DFT results

compound & symmetry & theory & result \\
\hline
AgTlF4 & #65 & r2SCAN & electron effective mass m_n* (density of states) 0.56 m_e; 300 K effective density of conduction-band states N_C 1.1e+19 cm^-3; hole effective mass 5.9 m_e; hole density-of-states effective mass 14 m_e; 300 K effective density of valence-band states N_V 1.3e+21 cm^-3; energy separation ΔE to the next valence band 0.05 eV \\
MoMgLa2O6 & #2 & r²SCAN+U & electron effective mass m_n* (density of states) 4.0 m_e; 300 K effective density of conduction-band states N_C 2e+20 cm^-3; gap to the next-higher conduction band in the same spin channel 0.93 eV; hole effective mass 15 m_e; hole density-of-states effective mass 14 m_e; 300 K effective density of valence-band states N_V 1.3e+21 cm^-3 \\
TlTa(PO4)2 & P-3m1 & r2SCAN & electron effective mass m_n* (density of states) 2.4 m_e; 300 K effective density of conduction-band states N_C 9.3e+19 cm^-3; energy separation between the two lowest conduction bands 0.26 eV; hole effective mass 4.8 m_e; hole density-of-states effective mass 12 m_e; 300 K effective density of valence-band states N_V 1e+21 cm^-3 \\
CsErS2 & R-3m & r²SCAN+rVV10 & electron effective mass m_n* (density of states) 1.1 m_e; 300 K effective density of conduction-band states N_C 3e+19 cm^-3; energy separation between the two lowest conduction bands 2.01 eV; hole effective mass 0.91 m_e; hole density-of-states effective mass 1.9 m_e; 300 K effective density of valence-band states N_V 6.4e+19 cm^-3 \\
RbFeCrF6 & C2 & r²SCAN+U & electron effective mass m_n* (density of states) 14 m_e; 300 K effective density of conduction-band states N_C 1.2e+21 cm^-3; gap to the next-higher conduction band in the same spin channel 0.00 eV; opposite-spin CB edge relative to the overall CB minimum 0.78 eV; hole density-of-states effective mass 36 m_e; 300 K effective density of valence-band states N_V 5.4e+21 cm^-3 \\
AgRbTeCl6 & #149 & r²SCAN+rVV10 & electron effective mass m_n* (density of states) 3.1 m_e; 300 K effective density of conduction-band states N_C 1.3e+20 cm^-3; energy separation between the two lowest conduction bands 0.15 eV; hole effective mass 15 m_e; hole density-of-states effective mass 15 m_e; 300 K effective density of valence-band states N_V 1.5e+21 cm^-3 \\
Fe4La2Ra2O11 & #65 & r²SCAN+U & electron effective mass m_n* (density of states) 2.0 m_e; 300 K effective density of conduction-band states N_C 6.8e+19 cm^-3; gap to the next-higher conduction band in the same spin channel 0.19 eV; hole effective mass 2.3 m_e; hole density-of-states effective mass 5.6 m_e; 300 K effective density of valence-band states N_V 3.3e+20 cm^-3 \\
Rb6VCl8 & Fm-3m & r²SCAN+U+rVV10 & electron effective mass m_n* (density of states) 0.34 m_e; 300 K effective density of conduction-band states N_C 5e+18 cm^-3; gap to the next-higher conduction band in the same spin channel 0.69 eV; opposite-spin CB edge relative to the overall CB minimum 0.09 eV; hole effective mass 31 m_e; hole density-of-states effective mass 18 m_e \\
GaInNa2F6 & #146 & r2SCAN & electron effective mass m_n* (density of states) 0.80 m_e; 300 K effective density of conduction-band states N_C 1.8e+19 cm^-3; energy separation between the two lowest conduction bands 2.35 eV; hole effective mass 4.4 m_e; hole density-of-states effective mass 15 m_e; 300 K effective density of valence-band states N_V 1.4e+21 cm^-3 \\
C12H16O6 & #2 & r²SCAN+rVV10 & electron effective mass m_n* (density of states) 9.0 m_e; 300 K effective density of conduction-band states N_C 6.8e+20 cm^-3; energy separation between the two lowest conduction bands 0.01 eV; hole effective mass 6.1 m_e; hole density-of-states effective mass 8.3 m_e; 300 K effective density of valence-band states N_V 6e+20 cm^-3 \\
NaAc2WO6 & R-3 & r²SCAN+U & electron effective mass m_n* (density of states) 4.0 m_e; 300 K effective density of conduction-band states N_C 2e+20 cm^-3; gap to the next-higher conduction band in the same spin channel 0.17 eV; opposite-spin CB edge relative to the overall CB minimum 0.37 eV; hole effective mass 12 m_e; hole density-of-states effective mass 12 m_e \\
BaRbBr3 & #62 & r²SCAN+rVV10 & electron effective mass m_n* (density of states) 0.57 m_e; 300 K effective density of conduction-band states N_C 1.1e+19 cm^-3; energy separation between the two lowest conduction bands 0.01 eV; hole effective mass 3.2 m_e; hole density-of-states effective mass 3.0 m_e; 300 K effective density of valence-band states N_V 1.3e+20 cm^-3 \\
C16H13Cl2P & P-1 & r²SCAN+rVV10 & electron effective mass m_n* (density of states) 3.3 m_e; 300 K effective density of conduction-band states N_C 1.5e+20 cm^-3; energy separation between the two lowest conduction bands 0.42 eV; hole effective mass 4.5 m_e; hole density-of-states effective mass 4.4 m_e; 300 K effective density of valence-band states N_V 2.3e+20 cm^-3 \\
C13H17N7O & #2 & r²SCAN+rVV10 & electron effective mass m_n* (density of states) 7.8 m_e; 300 K effective density of conduction-band states N_C 5.5e+20 cm^-3; energy separation between the two lowest conduction bands 0.11 eV; hole effective mass 22 m_e; hole density-of-states effective mass 14 m_e; 300 K effective density of valence-band states N_V 1.2e+21 cm^-3 \\
PuCs2I6 & #225 & r²SCAN+rVV10 & electron effective mass m_n* (density of states) 5.7 m_e; 300 K effective density of conduction-band states N_C 3.4e+20 cm^-3; gap to the next-higher conduction band in the same spin channel 0.00 eV; hole effective mass 7.5 m_e; hole density-of-states effective mass 7.3 m_e; 300 K effective density of valence-band states N_V 5e+20 cm^-3 \\
MoFr2Br6 & #225 & r²SCAN+U+rVV10 & electron effective mass m_n* (density of states) 3.6 m_e; 300 K effective density of conduction-band states N_C 1.7e+20 cm^-3; gap to the next-higher conduction band in the same spin channel 2.02 eV; opposite-spin CB edge relative to the overall CB minimum 1.37 eV; hole effective mass 3.3 m_e; hole density-of-states effective mass 4.1 m_e \\
C15H14N3O2Pd & #2 & r²SCAN+rVV10 & electron effective mass m_n* (density of states) 7.7 m_e; 300 K effective density of conduction-band states N_C 5.4e+20 cm^-3; energy separation between the two lowest conduction bands 0.10 eV; hole effective mass 11 m_e; hole density-of-states effective mass 7.9 m_e; 300 K effective density of valence-band states N_V 5.6e+20 cm^-3 \\
C13H7Cl3O2 & P-1 & r²SCAN+rVV10 & electron effective mass m_n* (density of states) 8.6 m_e; 300 K effective density of conduction-band states N_C 6.3e+20 cm^-3; energy separation between the two lowest conduction bands 0.01 eV; hole effective mass 6.6 m_e; hole density-of-states effective mass 7.6 m_e; 300 K effective density of valence-band states N_V 5.3e+20 cm^-3 \\
UIn2NaCl6 & #146 & r²SCAN+U & electron effective mass m_n* (density of states) 1.7 m_e; 300 K effective density of conduction-band states N_C 5.5e+19 cm^-3; gap to the next-higher conduction band in the same spin channel 0.19 eV; opposite-spin CB edge relative to the overall CB minimum 0.04 eV; hole density-of-states effective mass 22 m_e; 300 K effective density of valence-band states N_V 2.5e+21 cm^-3 \\
Cs2Sr2BiAs & P4mm & r²SCAN+rVV10 & electron effective mass m_n* (density of states) 0.22 m_e; 300 K effective density of conduction-band states N_C 2.6e+18 cm^-3; energy separation between the two lowest conduction bands 0.42 eV; hole effective mass 1.5 m_e; hole density-of-states effective mass 3.9 m_e; 300 K effective density of valence-band states N_V 2e+20 cm^-3 \\
RhPrBa3O6 & #167 & r2SCAN & electron effective mass m_n* (density of states) 6.8 m_e; 300 K effective density of conduction-band states N_C 4.5e+20 cm^-3; energy separation between the two lowest conduction bands 0.05 eV; hole effective mass 5.6 m_e; hole density-of-states effective mass 9.5 m_e; 300 K effective density of valence-band states N_V 7.3e+20 cm^-3 \\
TlBaAsS4 & P21/m & r²SCAN+rVV10 & electron effective mass m_n* (density of states) 0.60 m_e; 300 K effective density of conduction-band states N_C 1.2e+19 cm^-3; energy separation between the two lowest conduction bands 0.74 eV; hole effective mass 0.98 m_e; hole density-of-states effective mass 3.6 m_e; 300 K effective density of valence-band states N_V 1.7e+20 cm^-3 \\
dititanium trioxide & #12 & r²SCAN+U & electron effective mass m_n* (density of states) 6.2 m_e; 300 K effective density of conduction-band states N_C 3.9e+20 cm^-3; gap to the next-higher conduction band in the same spin channel 0.10 eV; hole effective mass 4.0 m_e; hole density-of-states effective mass 8.0 m_e; 300 K effective density of valence-band states N_V 5.7e+20 cm^-3 \\
SnPtSr2O6 & #14 & r2SCAN & electron effective mass m_n* (density of states) 1.9 m_e; 300 K effective density of conduction-band states N_C 6.7e+19 cm^-3; energy separation between the two lowest conduction bands 0.00 eV; hole effective mass 1.9 m_e; hole density-of-states effective mass 3.5 m_e; 300 K effective density of valence-band states N_V 1.6e+20 cm^-3 \\
Ba2MgBi2 & Cmc21 & r²SCAN+rVV10 & electron effective mass m_n* (density of states) 0.21 m_e; 300 K effective density of conduction-band states N_C 2.4e+18 cm^-3; energy separation between the two lowest conduction bands 0.45 eV; hole effective mass 0.51 m_e; hole density-of-states effective mass 0.54 m_e; 300 K effective density of valence-band states N_V 1e+19 cm^-3 \\
ZrSr2Li2S5 & #12 & r2SCAN & electron effective mass m_n* (density of states) 0.87 m_e; 300 K effective density of conduction-band states N_C 2e+19 cm^-3; energy separation between the two lowest conduction bands 1.49 eV; hole effective mass 0.77 m_e; hole density-of-states effective mass 1.1 m_e; 300 K effective density of valence-band states N_V 3.1e+19 cm^-3 \\
IrBa3KO6 & #167 & r2SCAN & electron effective mass m_n* (density of states) 17 m_e; 300 K effective density of conduction-band states N_C 1.8e+21 cm^-3; gap to the next-higher conduction band in the same spin channel 0.00 eV; hole effective mass 15 m_e; hole density-of-states effective mass 13 m_e; 300 K effective density of valence-band states N_V 1.1e+21 cm^-3 \\
ReRb2F7 & #15 & r2SCAN & electron effective mass m_n* (density of states) 28 m_e; 300 K effective density of conduction-band states N_C 3.8e+21 cm^-3; gap to the next-higher conduction band in the same spin channel 0.06 eV; hole density-of-states effective mass 29 m_e; 300 K effective density of valence-band states N_V 3.9e+21 cm^-3; energy separation to the next valence band of the same spin 0.08 eV \\
HfPd3Rb2S6 & #69 & r2SCAN & electron effective mass m_n* (density of states) 1.3 m_e; 300 K effective density of conduction-band states N_C 3.6e+19 cm^-3; energy separation between the two lowest conduction bands 0.14 eV; hole effective mass 2.2 m_e; hole density-of-states effective mass 5.4 m_e; 300 K effective density of valence-band states N_V 3.2e+20 cm^-3 \\
C10H10N4O8U & #2 & r²SCAN+rVV10 & electron effective mass m_n* (density of states) 36 m_e; 300 K effective density of conduction-band states N_C 5.5e+21 cm^-3; energy separation between the two lowest conduction bands 0.00 eV; hole effective mass 8.2 m_e; hole density-of-states effective mass 12 m_e; 300 K effective density of valence-band states N_V 1.1e+21 cm^-3 \\
C8H12CdN8O4 & #14 & r²SCAN+rVV10 & electron effective mass m_n* (density of states) 4.3 m_e; 300 K effective density of conduction-band states N_C 2.2e+20 cm^-3; energy separation between the two lowest conduction bands 0.00 eV; hole effective mass 4.6 m_e; hole density-of-states effective mass 9.5 m_e; 300 K effective density of valence-band states N_V 7.3e+20 cm^-3 \\
smithsonite (zinc(II) carbonate) & - & r2SCAN & electron effective mass m_n* (density of states) 1.2 m_e; 300 K effective density of conduction-band states N_C 3.1e+19 cm^-3; energy separation between the two lowest conduction bands 0.18 eV; hole effective mass 1.8 m_e; hole density-of-states effective mass 5.6 m_e; 300 K effective density of valence-band states N_V 3.3e+20 cm^-3 \\